Computed values

- Ge (germanium) (Fd-3m), fluorine interstitial at the 90° Shockley partial, Burgers vector 1/6⟨112⟩, line along ⟨110⟩, glide plane (111), core structure: glide set, with the single-period reconstruction, one defect per 16.1 Å of line: DFT-r2SCAN (remark: this method missed its lab check in Si; the clean core has a lower form, which was corrected for) defect–dislocation interaction energy, attraction counted as positive, Fermi energy 0.02 eV above the valence band edge 0.66 eV, defect–dislocation interaction energy, attraction counted as positive, Fermi energy 0.25 eV above the valence band edge 0.66 eV
- GaAs (gallium(III) arsenide) (F-43m), As-site Ga at the As core of the 90° Lomer dislocation, Burgers vector 1/2⟨110⟩, line along ⟨110⟩, glide plane (001), core structure: 5/7 ring, one defect per 16.0 Å of line: HSE06 on r2SCAN geometries (remark: the same calculation in r2SCAN missed its lab check in Si; may be much too strong, as the cell's other dislocations add to the shear; includes the potential of a charged line, which depends on the cell; the crystal between the cell's cores is strongly sheared) binding energy of the defect to the dislocation, positive for attraction, Fermi level 47% of the way from VBM to CBM, charge state -2 at the core vs -1 in the bulk 1.49 eV, dislocation binding energy of the defect with charge -2, positive if attractive 1.58 eV
- Si (Fd-3m), interstitial Cu at the Frank partial of vacancy type, Burgers vector 1/3⟨111⟩, line along ⟨110⟩, fault plane (111), core structure: 5/7 ring, with every atom fourfold, one defect per 15.4 Å of line: DFT-r2SCAN (remark: this method missed its lab check) defect–dislocation interaction energy, attraction counted as positive, Fermi energy 0.15 eV above the valence band edge 0.52 eV, defect–dislocation interaction energy, attraction counted as positive, Fermi energy 0.54 eV above the valence band edge 0.71 eV
- SiC (silicon carbide) (P6<sub>3</sub>mc), arsenic replacing silicon at the carbon-core 90° Shockley partial basal dislocation, 4H polytype, Burgers vector 1/3⟨1-100⟩, line along ⟨11-20⟩, glide plane (0001), core structure: glide set, with the single-period reconstruction, one defect per 12.3 Å of line: DFT-r2SCAN (remark: this method missed its lab check in Si; the clean core has a lower form, which was corrected for) dislocation binding energy of the defect with charge +1, positive if attractive 0.26 eV